Computed values

According to transition-state theory on r2SCAN+rVV10, a single Y atom adsorbed on Rh(100) (remark: this method missed its lab check on barriers; the program warned about an electronic state) has an adatom hop rate per path along the easy diffusion direction at 25 °C of 6000 s⁻¹, an adatom hop rate per path along the easy diffusion direction at 100 °C of 310000 s⁻¹, an adatom hop rate per path along the easy diffusion direction at 250 °C of 2.7e+07 s⁻¹ and an adatom hop rate per path along the easy diffusion direction at 400 °C of 3.3e+08 s⁻¹.
At the transition-state theory on r2SCAN+rVV10 level, a single Au adatom on Zn(0001) (remark: this method missed its lab check on barriers) shows an adatom hop rate per path along the easy diffusion direction at 25 °C of 1.2e+10 s⁻¹ and an adatom hop rate per path along the easy diffusion direction at 100 °C of 3.1e+10 s⁻¹.
According to transition-state theory on PBEsol with r2SCAN+rVV10's prefactor, a single Mn adatom on Pt(111) under 3% of biaxial compression (remark: not checked against measurements; only a scale, as the barrier is under 3 kT) has an adatom hop rate per path along the easy diffusion direction at 250 °C of 1.3e+11 s⁻¹ and an adatom hop rate per path along the easy diffusion direction at 400 °C of 2.5e+11 s⁻¹.
At the transition-state theory on r2SCAN+rVV10 level, a single Mo adatom on monolayer h-BN under 1.5% of biaxial tension (remark: this method missed its lab check on barriers; a barrier under about 0.01 eV isn't resolved; the prefactor is assumed, and may be tenfold off; only a scale, as the barrier is under 3 kT) shows an adatom hop rate per path along the easy diffusion direction at 25 °C of 5.5e+12 s⁻¹, an adatom hop rate per path along the easy diffusion direction at 100 °C of 7.1e+12 s⁻¹, an adatom hop rate per path along the easy diffusion direction at 250 °C of 1e+13 s⁻¹ and an adatom hop rate per path along the easy diffusion direction at 400 °C of 1.3e+13 s⁻¹.
At the transition-state theory on PBEsol with r2SCAN+rVV10's prefactor level, the Co adatom on pseudomorphic 2 ML Cu/Ru(0001) (remark: not checked against measurements; the added element's arrangement is assumed) shows an adatom hop rate per path along the easy diffusion direction at 25 °C of 2.5e+10 s⁻¹ and an adatom hop rate per path along the easy diffusion direction at 100 °C of 7.1e+10 s⁻¹.
At the transition-state theory on r2SCAN+rVV10 level, a single Os atom adsorbed on W(110) (remark: this method missed its lab check on barriers) shows an adatom hop rate per path along the easy diffusion direction at 25 °C of 2.6e-06 s⁻¹, an adatom hop rate per path along the easy diffusion direction at 100 °C of 0.0093 s⁻¹, an adatom hop rate per path along the easy diffusion direction at 250 °C of 110 s⁻¹ and an adatom hop rate per path along the easy diffusion direction at 400 °C of 19000 s⁻¹.
According to transition-state theory on r2SCAN+rVV10, a single Ti adatom on Cu(110) under 3% of biaxial tension (remark: not checked against measurements; the adatom is metastable, as it's lower once it enters or rearranges the surface) has an adatom hop rate per path along the easy diffusion direction at 25 °C of 1.6e+09 s⁻¹, an adatom hop rate per path along the easy diffusion direction at 100 °C of 7e+09 s⁻¹, an adatom hop rate per path along the easy diffusion direction at 250 °C of 3.8e+10 s⁻¹ and an adatom hop rate per path along the easy diffusion direction at 400 °C of 9.6e+10 s⁻¹.
According to transition-state theory on RPBE with PBEsol's prefactor, a single Nb atom adsorbed on Mo(100) (remark: the same calculation in r2SCAN+rVV10 missed its lab check on barriers) has an adatom hop rate per path along the easy diffusion direction at 25 °C of 4e-07 s⁻¹, an adatom hop rate per path along the easy diffusion direction at 100 °C of 0.0026 s⁻¹, an adatom hop rate per path along the easy diffusion direction at 250 °C of 55 s⁻¹ and an adatom hop rate per path along the easy diffusion direction at 400 °C of 14000 s⁻¹.